Computed values

- (112̄3)-oriented hexagonal N6 Ta4 Ti1 surface (space group P6₃22): DFT-PBEsol surface energy γ 2.61 J/m²
- MgBeBN (space group P63/mmc), (20-23) surface: DFT (r2SCAN) surface energy γ 1.88 J/m²
- (112̄3)-oriented rhombohedral Al1 In1 Mg1 O8 Zn4 surface (space group R3m): DFT (r2SCAN) surface energy γ 1.36 J/m²
- Li2Si2O5 (space group Aem2), (010) surface: DFT (r2SCAN) surface energy γ 0.45 J/m²